Computed values

We ran r²SCAN+rVV10//PBE0-D3(BJ) on the gas-phase reaction Al(N(CH3)2)2Cl → Al(N(CH3)2)Cl + N(CH3)2 (remark: not checked against measurements) and found that its reaction enthalpy at 298 K is 348.9 kJ/mol.